Formula	Space group	System	Method	Remark	Result
NdPt2Si2	I4/mmm	-	PBEsol	-	density of states within about 0.2 eV of the Fermi energy 1.554 states/eV per atom; spin polarisation of the electronic states near the Fermi level 49.20 %; maximum atom-resolved spin moment 2.991 μB
Zr2PdSi2	Immm	-	MS1	-	density of states within about 0.2 eV of the Fermi energy 0.571 states/eV per atom
VTaCTe2	#156	at the lattice parameters of VTaCSe2	HSE06+D3(BJ)	-	density of states within about 0.2 eV of the Fermi energy 0.199 states/eV per atom
NpTe	Fm-3m	-	LDA	-	density of states within about 0.2 eV of the Fermi energy 4.468 states/eV per atom; Fermi velocity averaged over the Fermi surface 0.805 10⁵ m/s; spin polarisation of the electronic states near the Fermi level 87.25 %; maximum atom-resolved spin moment 3.942 μB
Sc2TiN3	P-3m1	-	TM	-	density of states within about 0.2 eV of the Fermi energy 0.228 states/eV per atom
RbCuScF6	#149	at the lattice parameters of RbCuAlF6	PBEsol	doubtful: the average over energy may be far from the value at the Fermi level itself, and can even change the other way	density of states within about 0.2 eV of the Fermi energy 0.612 states/eV per atom
TiNb2Mo4	#160	-	PBEsol	-	density of states within about 0.2 eV of the Fermi energy 1.086 states/eV per atom
CrFe2Cu	I4/mmm	-	PBEsol	doubtful	density of states within about 0.2 eV of the Fermi energy 0.733 states/eV per atom; Fermi velocity averaged over the Fermi surface 2.920 10⁵ m/s; spin polarisation of the electronic states near the Fermi level -31.47 %; Hill shear modulus 104.7 GPa; polycrystalline Young's modulus (Hill) 265.7 GPa; single-crystal elastic constant C11 274.1 GPa
Ti2PSb	#194	+2% [11-20] uniaxial strain	HSE06	-	density of states within about 0.2 eV of the Fermi energy 0.282 states/eV per atom; strain energy Es 3.248 meV atom⁻¹; σ (uniaxial, tension positive) 2.967 GPa
GeNS3	#148	at the lattice parameters of SnNS3	rev-vdW-DF2	doubtful	density of states within about 0.2 eV of the Fermi energy 0.269 states/eV per atom
Cu2GaAlO2Se2	#5	-	SCAN	-	density of states within about 0.2 eV of the Fermi energy 0.033 states/eV per atom
Hf3Zr3PtSb2	P-62m	+2% biaxial strain in the (0001) plane	MS-B86bl	-	density of states within about 0.2 eV of the Fermi energy 0.524 states/eV per atom; average in-plane stress (tensile positive) 4.475 GPa